Compound	Space group	Case	Theory	Result
Cd3Mg2S4Te	Cm	-	hybrid DFT (HSE06)	theoretical minimum vertical gap between the valence and conduction bands 1.88 eV
pilsenite (Bi4Te3)	-	(10-14) slab	r²SCAN+rVV10	surface formation energy 0.5 J/m²
CTeY2	R-3m	-	hybrid DFT (HSE06)	volumetric mass density 5.94 g/cm³; energy above the convex hull of competing phases 8 meV atom⁻¹
Cu2Ga2S3Se	C2	-	HSE06 with spin-orbit coupling where it matters, averaged at 300 K, over all directions	HSE06 mean hole effective mass mh* 0.70 m0